Relaxed structures from a DFT study of the etch step *RuCl3 + *Cl → RuCl4(g) (the Ru is an adatom, and takes Cl from the terrace) on Ru(10-10) with 6.5 Cl per nm² on its terrace

They can include metastable forms and reference structures, such as a clean host or a free molecule. Learned potentials proposed many of the starting structures, and made any amorphous part.

A slab (Cl9Ru65), relaxed in r2SCAN+rVV10 with the first 32 atoms held:
74
Lattice="10.788 0 0 -5.394 8.5036 0 0 0 25" pbc="T T F"
Ru 0 1.063 6
Ru 2.697 1.063 6
Ru 5.394 1.063 6
Ru 8.091 1.063 6
Ru -2.697 5.315 6
Ru 0 5.315 6
Ru 2.697 5.315 6
Ru 5.394 5.315 6
Ru -1.349 3.189 6.779
Ru 1.349 3.189 6.779
Ru 4.046 3.189 6.779
Ru 6.743 3.189 6.779
Ru -4.045 7.441 6.779
Ru -1.348 7.441 6.779
Ru 1.349 7.441 6.779
Ru 4.046 7.441 6.779
Ru 1.349 1.063 8.336
Ru 4.045 1.063 8.336
Ru 6.743 1.063 8.336
Ru 9.44 1.063 8.336
Ru -1.349 5.315 8.336
Ru 1.349 5.315 8.336
Ru 4.046 5.315 8.336
Ru 6.743 5.315 8.336
Ru 0 3.189 9.114
Ru 2.697 3.189 9.114
Ru 5.394 3.189 9.114
Ru 8.091 3.189 9.114
Ru -2.697 7.441 9.114
Ru 0 7.441 9.114
Ru 2.697 7.441 9.114
Ru 5.394 7.441 9.114
Ru 0 1.06 10.708
Ru 2.698 1.063 10.715
Ru 5.396 1.066 10.711
Ru 8.088 1.062 10.707
Ru -2.721 5.315 10.685
Ru 0.002 5.313 10.688
Ru 2.724 5.313 10.681
Ru 5.395 5.315 10.716
Ru -1.353 3.208 11.472
Ru 1.364 3.197 11.477
Ru 4.047 3.199 11.462
Ru 6.744 3.178 11.471
Ru -4.045 7.433 11.459
Ru -1.362 7.432 11.484
Ru 1.35 7.419 11.478
Ru 4.046 7.453 11.471
Ru 6.747 1.046 12.993
Ru 1.348 1.067 12.982
Ru 4.045 1.074 12.987
Ru 9.428 1.079 12.993
Ru -1.322 5.333 13.002
Ru 1.319 5.291 12.999
Ru 4.029 5.326 12.992
Ru 6.761 5.306 12.997
Ru -0.025 3.225 13.721
Ru 5.404 3.195 13.743
Ru 0.022 7.384 13.724
Ru 5.388 7.438 13.738
Ru 2.69 3.217 13.785
Ru 8.097 3.21 13.76
Ru -2.686 7.429 13.774
Ru 2.688 7.414 13.76
Cl 1.283 0.278 15.297
Cl 4.11 1.861 15.305
Cl 9.416 1.917 15.322
Ru -0.051 5.264 15.314
Cl 6.753 0.139 15.373
Cl 6.711 4.344 15.406
Cl 4.107 6.316 15.413
Cl 1.9 4.086 15.818
Cl -1.825 6.689 15.835
Cl -0.542 4.551 17.47

A slab (Cl9Ru65, net moment 0.6 μB), relaxed in r2SCAN+rVV10 with the first 32 atoms held:
74
Lattice="10.788 0 0 -5.394 8.5036 0 0 0 25" pbc="T T F"
Ru 0 1.063 6
Ru 2.697 1.063 6
Ru 5.394 1.063 6
Ru 8.091 1.063 6
Ru -2.697 5.315 6
Ru 0 5.315 6
Ru 2.697 5.315 6
Ru 5.394 5.315 6
Ru -1.349 3.189 6.779
Ru 1.349 3.189 6.779
Ru 4.046 3.189 6.779
Ru 6.743 3.189 6.779
Ru -4.045 7.441 6.779
Ru -1.348 7.441 6.779
Ru 1.349 7.441 6.779
Ru 4.046 7.441 6.779
Ru 1.349 1.063 8.336
Ru 4.045 1.063 8.336
Ru 6.743 1.063 8.336
Ru 9.44 1.063 8.336
Ru -1.349 5.315 8.336
Ru 1.349 5.315 8.336
Ru 4.046 5.315 8.336
Ru 6.743 5.315 8.336
Ru 0 3.189 9.114
Ru 2.697 3.189 9.114
Ru 5.394 3.189 9.114
Ru 8.091 3.189 9.114
Ru -2.697 7.441 9.114
Ru 0 7.441 9.114
Ru 2.697 7.441 9.114
Ru 5.394 7.441 9.114
Ru 0 1.06 10.705
Ru 2.699 1.063 10.714
Ru 5.395 1.066 10.709
Ru 8.088 1.062 10.705
Ru -2.72 5.316 10.683
Ru 0.002 5.313 10.687
Ru 2.724 5.313 10.679
Ru 5.395 5.314 10.714
Ru -1.353 3.208 11.471
Ru 1.363 3.197 11.476
Ru 4.047 3.199 11.46
Ru 6.744 3.179 11.471
Ru -4.045 7.433 11.459
Ru -1.361 7.432 11.484
Ru 1.35 7.42 11.475
Ru 4.047 7.452 11.47
Ru 6.746 1.044 12.992
Ru 1.348 1.066 12.98
Ru 4.046 1.074 12.986
Ru 9.429 1.08 12.991
Ru -1.322 5.334 13
Ru 1.319 5.291 12.997
Ru 4.031 5.326 12.99
Ru 6.76 5.305 12.995
Ru -0.025 3.225 13.72
Ru 5.404 3.194 13.742
Ru 0.022 7.382 13.722
Ru 5.389 7.439 13.736
Ru 2.69 3.218 13.783
Ru 8.096 3.209 13.758
Ru -2.687 7.428 13.774
Ru 2.689 7.414 13.759
Cl 1.284 0.281 15.297
Cl 4.111 1.861 15.307
Cl 9.416 1.919 15.323
Ru -0.051 5.263 15.314
Cl 6.756 0.142 15.37
Cl 6.709 4.346 15.402
Cl 4.107 6.317 15.413
Cl 1.9 4.087 15.815
Cl -1.83 6.683 15.836
Cl -0.533 4.562 17.475

A slab (Cl5Ru64, net moment 1 μB), relaxed in r2SCAN+rVV10 with the first 32 atoms held:
69
Lattice="10.788 0 0 -5.394 8.5036 0 0 0 25" pbc="T T F"
Ru 0 1.063 6
Ru 2.697 1.063 6
Ru 5.394 1.063 6
Ru 8.091 1.063 6
Ru -2.697 5.315 6
Ru 0 5.315 6
Ru 2.697 5.315 6
Ru 5.394 5.315 6
Ru -1.349 3.189 6.779
Ru 1.349 3.189 6.779
Ru 4.046 3.189 6.779
Ru 6.743 3.189 6.779
Ru -4.045 7.441 6.779
Ru -1.348 7.441 6.779
Ru 1.349 7.441 6.779
Ru 4.046 7.441 6.779
Ru 1.349 1.063 8.336
Ru 4.045 1.063 8.336
Ru 6.743 1.063 8.336
Ru 9.44 1.063 8.336
Ru -1.349 5.315 8.336
Ru 1.349 5.315 8.336
Ru 4.046 5.315 8.336
Ru 6.743 5.315 8.336
Ru 0 3.189 9.114
Ru 2.697 3.189 9.114
Ru 5.394 3.189 9.114
Ru 8.091 3.189 9.114
Ru -2.697 7.441 9.114
Ru 0 7.441 9.114
Ru 2.697 7.441 9.114
Ru 5.394 7.441 9.114
Ru -0.001 1.047 10.713
Ru 2.697 1.063 10.698
Ru 5.396 1.079 10.714
Ru 8.091 1.063 10.686
Ru -2.706 5.313 10.699
Ru 0 5.314 10.69
Ru 2.707 5.316 10.7
Ru 5.394 5.315 10.723
Ru 1.341 3.195 11.442
Ru -1.343 7.434 11.442
Ru -1.341 3.187 11.467
Ru 4.041 3.206 11.494
Ru 6.736 3.188 11.466
Ru -4.042 7.423 11.496
Ru 1.342 7.442 11.464
Ru 4.052 7.444 11.468
Ru 4.039 1.049 12.97
Ru 1.352 1.077 12.972
Ru 6.699 1.053 12.974
Ru 9.479 1.074 12.98
Ru -1.342 5.326 12.984
Ru 1.343 5.306 12.984
Ru 6.758 5.274 13.022
Ru 4.03 5.356 13.021
Ru 0.015 3.218 13.684
Ru 2.649 3.188 13.718
Ru -2.647 7.442 13.721
Ru -0.014 7.414 13.683
Ru 5.327 3.157 13.794
Ru 8.152 3.17 13.769
Ru 2.634 7.461 13.771
Ru 5.46 7.468 13.794
Cl 8.134 1.07 15.161
Cl 6.821 4.415 15.363
Cl 3.968 6.216 15.364
Cl 3.852 2.635 15.685
Cl -3.857 8.021 15.678

A slab (Cl5Ru64), relaxed in r2SCAN+rVV10 with the first 32 atoms held:
69
Lattice="10.788 0 0 -5.394 8.5036 0 0 0 25" pbc="T T F"
Ru 0 1.063 6
Ru 2.697 1.063 6
Ru 5.394 1.063 6
Ru 8.091 1.063 6
Ru -2.697 5.315 6
Ru 0 5.315 6
Ru 2.697 5.315 6
Ru 5.394 5.315 6
Ru -1.349 3.189 6.779
Ru 1.349 3.189 6.779
Ru 4.046 3.189 6.779
Ru 6.743 3.189 6.779
Ru -4.045 7.441 6.779
Ru -1.348 7.441 6.779
Ru 1.349 7.441 6.779
Ru 4.046 7.441 6.779
Ru 1.349 1.063 8.336
Ru 4.045 1.063 8.336
Ru 6.743 1.063 8.336
Ru 9.44 1.063 8.336
Ru -1.349 5.315 8.336
Ru 1.349 5.315 8.336
Ru 4.046 5.315 8.336
Ru 6.743 5.315 8.336
Ru 0 3.189 9.114
Ru 2.697 3.189 9.114
Ru 5.394 3.189 9.114
Ru 8.091 3.189 9.114
Ru -2.697 7.441 9.114
Ru 0 7.441 9.114
Ru 2.697 7.441 9.114
Ru 5.394 7.441 9.114
Ru 0.001 1.061 10.708
Ru 2.696 1.062 10.708
Ru 5.399 1.065 10.709
Ru 8.086 1.065 10.709
Ru -2.698 5.317 10.709
Ru -0.011 5.312 10.69
Ru 2.708 5.312 10.69
Ru 5.395 5.317 10.709
Ru -1.352 3.176 11.469
Ru 1.349 3.199 11.48
Ru 4.049 3.176 11.469
Ru 6.743 3.209 11.485
Ru -4.046 7.439 11.474
Ru -1.35 7.439 11.478
Ru 1.348 7.428 11.463
Ru 4.046 7.439 11.478
Ru 6.742 1.043 12.953
Ru 1.348 1.058 12.964
Ru 4.053 1.068 13.023
Ru 9.433 1.068 13.023
Ru -1.331 5.278 12.982
Ru 4.028 5.278 12.982
Ru 1.349 5.353 12.979
Ru 6.743 5.357 13.016
Ru 0.042 3.208 13.729
Ru 2.656 3.208 13.729
Ru 5.423 3.203 13.721
Ru 8.063 3.203 13.721
Ru 0.011 7.387 13.727
Ru 2.685 7.387 13.728
Ru -2.671 7.456 13.774
Ru 5.368 7.456 13.774
Cl 4.154 0.15 15.374
Cl 9.331 0.15 15.374
Cl 6.742 6.268 15.39
Cl 6.743 2.883 15.703
Cl 1.349 3.015 15.729

A slab (Cl5Ru64), relaxed in r2SCAN+rVV10 with the first 32 atoms held:
69
Lattice="10.788 0 0 -5.394 8.5036 0 0 0 25" pbc="T T F"
Ru 0 1.063 6
Ru 2.697 1.063 6
Ru 5.394 1.063 6
Ru 8.091 1.063 6
Ru -2.697 5.315 6
Ru 0 5.315 6
Ru 2.697 5.315 6
Ru 5.394 5.315 6
Ru -1.349 3.189 6.779
Ru 1.349 3.189 6.779
Ru 4.046 3.189 6.779
Ru 6.743 3.189 6.779
Ru -4.045 7.441 6.779
Ru -1.348 7.441 6.779
Ru 1.349 7.441 6.779
Ru 4.046 7.441 6.779
Ru 1.349 1.063 8.336
Ru 4.045 1.063 8.336
Ru 6.743 1.063 8.336
Ru 9.44 1.063 8.336
Ru -1.349 5.315 8.336
Ru 1.349 5.315 8.336
Ru 4.046 5.315 8.336
Ru 6.743 5.315 8.336
Ru 0 3.189 9.114
Ru 2.697 3.189 9.114
Ru 5.394 3.189 9.114
Ru 8.091 3.189 9.114
Ru -2.697 7.441 9.114
Ru 0 7.441 9.114
Ru 2.697 7.441 9.114
Ru 5.394 7.441 9.114
Ru -0.011 1.061 10.69
Ru 2.708 1.061 10.69
Ru 5.395 1.065 10.709
Ru 8.09 1.065 10.709
Ru -2.698 5.313 10.708
Ru 0.005 5.317 10.709
Ru 2.692 5.317 10.709
Ru 5.395 5.314 10.708
Ru -1.349 3.187 11.478
Ru 1.349 3.176 11.462
Ru 4.046 3.187 11.478
Ru 6.742 3.187 11.474
Ru -1.345 7.428 11.469
Ru 4.042 7.428 11.469
Ru -4.045 7.452 11.48
Ru 1.349 7.46 11.485
Ru 4.027 1.025 12.983
Ru 9.458 1.025 12.983
Ru 1.349 1.101 12.981
Ru 6.743 1.105 13.016
Ru -1.341 5.319 13.023
Ru 1.348 5.295 12.953
Ru 4.038 5.319 13.023
Ru 6.743 5.31 12.964
Ru 0.012 3.137 13.727
Ru 2.685 3.137 13.727
Ru -2.738 7.459 13.73
Ru 0.028 7.455 13.721
Ru 2.669 7.455 13.722
Ru 5.435 7.46 13.73
Ru 5.369 3.204 13.773
Ru 8.117 3.204 13.773
Cl 6.743 2.016 15.39
Cl -1.241 4.402 15.374
Cl 3.938 4.402 15.374
Cl 1.348 7.132 15.703
Cl -4.046 7.24 15.728

A slab (Cl9Ru65, net moment 0.3 μB), relaxed in r2SCAN+rVV10 with the first 32 atoms held:
74
Lattice="10.788 0 0 -5.394 8.5036 0 0 0 25" pbc="T T F"
Ru 0 1.063 6
Ru 2.697 1.063 6
Ru 5.394 1.063 6
Ru 8.091 1.063 6
Ru -2.697 5.315 6
Ru 0 5.315 6
Ru 2.697 5.315 6
Ru 5.394 5.315 6
Ru -1.349 3.189 6.779
Ru 1.349 3.189 6.779
Ru 4.046 3.189 6.779
Ru 6.743 3.189 6.779
Ru -4.045 7.441 6.779
Ru -1.348 7.441 6.779
Ru 1.349 7.441 6.779
Ru 4.046 7.441 6.779
Ru 1.349 1.063 8.336
Ru 4.045 1.063 8.336
Ru 6.743 1.063 8.336
Ru 9.44 1.063 8.336
Ru -1.349 5.315 8.336
Ru 1.349 5.315 8.336
Ru 4.046 5.315 8.336
Ru 6.743 5.315 8.336
Ru 0 3.189 9.114
Ru 2.697 3.189 9.114
Ru 5.394 3.189 9.114
Ru 8.091 3.189 9.114
Ru -2.697 7.441 9.114
Ru 0 7.441 9.114
Ru 2.697 7.441 9.114
Ru 5.394 7.441 9.114
Ru 0 1.063 10.716
Ru 2.693 1.06 10.709
Ru 5.394 1.063 10.676
Ru 8.095 1.065 10.709
Ru -2.697 5.315 10.702
Ru -0.015 5.307 10.695
Ru 2.697 5.315 10.692
Ru 5.409 5.322 10.695
Ru -1.338 3.196 11.464
Ru 1.338 3.19 11.495
Ru 4.037 3.208 11.467
Ru 6.742 3.185 11.472
Ru -4.056 7.434 11.463
Ru -1.348 7.444 11.472
Ru 1.357 7.422 11.467
Ru 4.056 7.439 11.495
Ru 6.742 1.029 12.939
Ru 4.046 1.097 12.939
Ru 1.345 1.049 12.992
Ru 9.443 1.077 12.992
Ru -1.343 5.324 12.988
Ru 1.374 5.3 13.006
Ru 4.021 5.329 13.006
Ru 6.737 5.305 12.986
Ru 2.724 3.206 13.725
Ru 5.398 3.221 13.745
Ru 8.094 3.187 13.73
Ru -2.701 7.442 13.73
Ru -0.003 7.409 13.744
Ru 2.67 7.423 13.725
Ru 0.018 3.245 13.815
Ru 5.377 7.384 13.815
Cl 5.393 1.061 15.022
Cl 1.449 0.32 15.303
Cl 9.342 1.805 15.302
Ru 2.698 5.315 15.372
Cl 6.88 4.218 15.471
Cl -1.486 6.4 15.463
Cl 0.644 4.274 15.896
Cl 4.755 6.353 15.896
Cl 3.515 3.223 16.04
Cl 1.881 7.406 16.041

A slab (Cl9Ru65, net moment 0.5 μB), relaxed in r2SCAN+rVV10 with the first 32 atoms held:
74
Lattice="10.788 0 0 -5.394 8.5036 0 0 0 25" pbc="T T F"
Ru 0 1.063 6
Ru 2.697 1.063 6
Ru 5.394 1.063 6
Ru 8.091 1.063 6
Ru -2.697 5.315 6
Ru 0 5.315 6
Ru 2.697 5.315 6
Ru 5.394 5.315 6
Ru -1.349 3.189 6.779
Ru 1.349 3.189 6.779
Ru 4.046 3.189 6.779
Ru 6.743 3.189 6.779
Ru -4.045 7.441 6.779
Ru -1.348 7.441 6.779
Ru 1.349 7.441 6.779
Ru 4.046 7.441 6.779
Ru 1.349 1.063 8.336
Ru 4.045 1.063 8.336
Ru 6.743 1.063 8.336
Ru 9.44 1.063 8.336
Ru -1.349 5.315 8.336
Ru 1.349 5.315 8.336
Ru 4.046 5.315 8.336
Ru 6.743 5.315 8.336
Ru 0 3.189 9.114
Ru 2.697 3.189 9.114
Ru 5.394 3.189 9.114
Ru 8.091 3.189 9.114
Ru -2.697 7.441 9.114
Ru 0 7.441 9.114
Ru 2.697 7.441 9.114
Ru 5.394 7.441 9.114
Ru 0 1.064 10.713
Ru 2.699 1.056 10.704
Ru 5.393 1.058 10.696
Ru 8.094 1.067 10.72
Ru -2.7 5.316 10.682
Ru -0.012 5.304 10.701
Ru 2.692 5.319 10.69
Ru 5.409 5.325 10.695
Ru 4.036 3.198 11.447
Ru -1.34 3.185 11.477
Ru 1.347 3.171 11.491
Ru 6.73 3.19 11.475
Ru -4.053 7.445 11.465
Ru -1.34 7.433 11.458
Ru 1.361 7.445 11.469
Ru 4.043 7.455 11.502
Ru 4.041 1.058 12.936
Ru 6.741 5.328 12.943
Ru 1.363 1.028 13.02
Ru 6.728 1.062 13.014
Ru 9.444 1.08 13.023
Ru -1.334 5.313 12.953
Ru 1.394 5.309 12.982
Ru 4.004 5.319 12.97
Ru 2.735 3.174 13.713
Ru 5.355 3.222 13.681
Ru -0.002 7.419 13.675
Ru 2.661 7.437 13.745
Ru 0.057 3.242 13.8
Ru 8.066 3.217 13.773
Ru 5.349 7.365 13.806
Ru -2.615 7.449 13.854
Cl -2.742 5.192 15.165
Cl 1.28 0.235 15.321
Cl 9.558 1.884 15.335
Ru 2.73 5.293 15.341
Cl 6.413 1.941 15.365
Cl 0.514 4.611 15.75
Cl 4.96 5.938 15.738
Cl -1.041 7.865 15.738
Cl 3.258 3.062 16.035
Cl 2.301 7.506 16.103
